Computed values

r2SCAN gives YCu$_4$Au [#216] an interband ε2 (0.5 eV) of 152, an interband ε2 (0.75 eV) of 53, an interband ε2 (1 eV) of 18, an interband ε2 (1.25 eV) of 6.9, an interband ε2 (1.5 eV) of 6.5 and an interband ε2 (2 eV) of 14.
r2SCAN predicts that La$_8$Zn$_2$Ga [#12] has an interband ε2 (3 eV) of 9.5 and an interband ε2 (5 eV) of 4.2.